[revPBE] HfZr2O6 [Immm] (remark: doubtful): direction-averaged hole mass mh (harmonic mean) = 0.713 mₑ
[DFT (LDA)] Li2N2S3O3 [C2], +2% axial strain along [100] at fixed cross-section (remark: doubtful): direction-averaged hole mass mh (harmonic mean) = 1.840 mₑ